DFT results

Compound  Symmetry  Method  Remark  Energy of mixing from CoIn4 and CoMg4 in the Pm-3m structure [meV/atom]
CoMg₃In  P4/mmm  PET-OMat-S (machine-learned potential)  doubtful: the cell and its end members may not have kept one structure  -45.05